compound, space group, case, functional, work function φ [eV]
Pd5Au(100) slab, C2/m, d_slab = 4.5 Å, hybrid DFT (HSE06), 5.27
AlNbC2(11-20) slab, R-3m, d_slab = 4.7 Å, DFT (r2SCAN), 4.43